DFT results

formula; case; method; remark; adsorption energy E_ads (negative = exothermic) [eV]
BMe3 adsorbed on bare Si(100), with buckled dimers (p(2×2)); coverage 0.85 per nm², intact; HSE06-D3//r²SCAN+rVV10; "the same calculation in r2SCAN+rVV10 missed its lab check; at best metastable, as a reacted form is lower in r2SCAN+rVV10"; -0.68
propane adsorbed on bare Cu(111); coverage 1.14 per nm², intact; r²SCAN+rVV10; this method missed its lab check; -0.40